First-principles data

| formula | symmetry | system | method | remark | result |
|---|---|---|---|---|---|
| tetragonal CaCdGa₃ | I4̄m2, No. 119 | - | hybrid DFT (HSE06) | without LO-TO splitting | highest zone-center phonon frequency 248 cm⁻¹ |
| tetragonal Pt₃CuNiAl₃ | I4mm, No. 107 | under biaxial strain of +2% in the (100) plane | EAM (force field) | - | energy relative to the unstrained cell 8.503 meV/atom; mean in-plane stress, positive in tension 4.516 GPa |
| tetragonal MgCdRh₈Zn₄Sn₂ | I4/mmm, No. 139 | at the lattice parameters of MgCdRh₈Zn₄Ge₂ | SevenNet-l3i5 (machine-learned potential) | - | bulk modulus 222 GPa |
| tetragonal CrCo₂Ge | P4/mmm, No. 123 | under 6 GPa pressure | PBEsol+SOC | - | computed band gap 0.00 eV |